DFT results

| crystal | space group | system | functional | thermoelectric power at 300 K and a carrier density of 1e+18 cm⁻³ [uV/K] | thermoelectric power at 300 K and a carrier density of 1e+19 cm⁻³ [uV/K] | thermoelectric power at 300 K and a carrier density of 1e+20 cm⁻³ [uV/K] | thermoelectric power at 300 K and a carrier density of 1e+21 cm⁻³ [uV/K] |
|---|---|---|---|---|---|---|---|
| Ba2Y2O5 | C2/m | holes | HSE06 + SOC | 604 | 407 | 216 | 71 |